Simulation summary

Q: What does HSE06 give for Fe on Ga's site with added H near the interface of amorphous SiO2 on amorphous InGaZnO4 (model 2) (4.1 Å into the amorphous InGaZnO4 from interface 1) (remark: one site in one model)?
A: The integrated spin density in charge state +1 is 5 Bohr magnetons and the largest atomic Hirshfeld spin population, on Fe, charge state +1 is 4.18 Bohr magnetons.

Task: estimate the HSE06 result for O vacancy near the amorphous Al2O3/amorphous InGa3Zn2O8 interface (3.9 Å from interface 2 in a-InGa3Zn2O8, coordinated by 2 Ga and 1 Zn) (remark: one site in one model).
Answer: integrated spin density in charge state 0 0.00 Bohr magnetons and smallest Ga-Zn spacing across the vacancy for defect charge 0 2.51 Å

Q: What does HSE06 give for interstitial H near the a-HfO2/a-InGa3Zn2O8 interface (1.9 Å inside a-InGa3Zn2O8 from interface 2, coordinated by 1 O (q = +1) or 1 In (q = -1)) (remark: one site in one model)?
A: The integrated spin density in charge state +1 is 0.00 Bohr magnetons, the nearest-neighbor distance of the H atom, to O, charge state +1 is 0.974 Å and the IAO atomic charge of H for the defect in charge state +1 is 0.35 e.

Task: estimate the HSE06 result for O vacancy near the amorphous Al2O3/amorphous In3GaZn2O8 interface (2.8 Å from interface 2 in a-In3GaZn2O8, coordinated by 1 Ga, 1 In and 1 Zn) (remark: one site in one model).
Answer: integrated spin density in charge state 0 0.00 Bohr magnetons and smallest Zn-In spacing across the vacancy for defect charge 0 2.60 Å